r2SCAN+rVV10 predicts that a (21-30) slab of Ba<sub>3</sub>ScTe<sub>2</sub>Se<sub>3</sub> in P6<sub>3</sub>/mcm, #193 has a surface energy of 0.60 J/m².